At the r²SCAN+rVV10 level, Ba3AsN (P63/mmc) shows a nearest-neighbour bond length d(Ba–N) of 2.64 Å and a nearest-neighbour bond length d(Ba–As) of 3.63 Å.
At the r²SCAN+rVV10 level, La2H2ICl3 (P3m1) shows a nearest-neighbour bond length d(La–H) of 2.36 Å, a nearest-neighbour bond length d(La–Cl) of 2.93 Å and a nearest-neighbour bond length d(H–I) of 3.22 Å.
At the r2SCAN meta-GGA level, Ba2Pd5Pt5 (Pmmm) shows a nearest-neighbour bond length d(Pd–Pt) of 2.70 Å, a shortest Pd–Pd distance of 2.72 Å and a nearest-neighbour bond length d(Ba–Pd) of 3.17 Å.
At the r2SCAN meta-GGA level, Ti4RhC2Se (P-6m2) shows a nearest-neighbour bond length d(Ti–C) of 2.14 Å, a nearest-neighbour bond length d(Ti–Se) of 2.59 Å and a nearest-neighbour bond length d(Ti–Rh) of 2.67 Å.
According to r2SCAN meta-GGA, Sc4HfPt5 (P4/mmm, tetragonal) has a nearest-neighbour bond length d(Hf–Pt) of 2.82 Å and a nearest-neighbour bond length d(Sc–Pt) of 2.83 Å.
At the r²SCAN+rVV10 level, Ba2Au2Bi3 (C2/m, monoclinic) shows a nearest-neighbour bond length d(Au–Bi) of 2.98 Å and a nearest-neighbour bond length d(Ba–Au) of 3.44 Å.
At the r2SCAN meta-GGA level, SrAg7Al5 (Imm2) shows a shortest Al–Al distance of 2.68 Å, a nearest-neighbour bond length d(Ag–Al) of 2.69 Å and a nearest-neighbour bond length d(Sr–Ag) of 3.14 Å.
According to r2SCAN meta-GGA, Ti5TaSn2 (I4/mmm, tetragonal) has a nearest-neighbour bond length d(Ti–Ta) of 2.84 Å, a shortest Ti–Ti distance of 2.84 Å and a nearest-neighbour bond length d(Ti–Sn) of 2.91 Å.